crystal & case & theory & remark & result \\
\hline
a-InGaZnO$_{4}$ obtained at a quenching rate of 270 K ps⁻¹ & In atom (neighbours O at 2.07, 2.10, 2.13, 2.13 and 2.17 Å; nearest metal Ga at 3.10 Å; 5.12 Å from the defect) at an O vacancy holding one H (charge 0; as H on metal; the missing O was bonded to 1 In, 1 Ga and 2 Zn; nearest metals Ga at 1.8 Å, Zn at 1.9 Å, Zn at 2.2 Å, In at 2.4 Å and Zn at 3.4 Å) & HSE06 on r2SCAN geometries & a learned potential made the glass; it may ionize in a larger cell; this form is never the stable one in HSE06 & s-projected atomic spin population (PAW sphere) 0.004 electrons; on-site p spin magnetisation within the PAW radius 0.001 electrons; d component of the site-projected spin magnetisation (PAW sphere) 0.001 electrons \\
amorphous Ga-Zn-O with Ga:Zn = 1:2 & O atom (neighbours Ga at 1.83 Å (which has 3 O), Ga at 1.91 Å (5 O), Zn at 1.98 Å (4 O); 2.83 Å from the defect) at an O vacancy (charge +1; the missing O was bonded to 3 Ga and 1 Zn; nearest metals Ga at 1.7 Å, Ga at 1.9 Å, Ga at 2.3 Å, Zn at 2.4 Å and Ga at 3.1 Å) & LAK on r2SCAN geometries & a learned potential made the glass; this form is never the stable one in HSE06 & s-projected atomic spin population (PAW sphere) 0.005 electrons; on-site p spin magnetisation within the PAW radius 0.051 electrons \\
amorphous In-Ga-Zn oxide (In:Ga:Zn = 4:2:3) & O atom (neighbours Ga at 1.93 Å (which has 4 O), In at 2.10 Å (3 O), In at 2.10 Å (5 O), Zn at 2.30 Å (5 O); 3.19 Å from the defect) at an O vacancy holding one H (charge 0; as H on metal; the missing O was bonded to 3 In and 1 Zn; nearest metals In at 1.9 Å, In at 2.4 Å, Zn at 2.5 Å, In at 2.6 Å and Zn at 3.6 Å) & r²SCAN & a learned potential made the glass; it may ionize in a larger cell; this form is never the stable one in HSE06 & s-projected atomic spin population (PAW sphere) 0.007 electrons; on-site p spin magnetisation within the PAW radius 0.049 electrons \\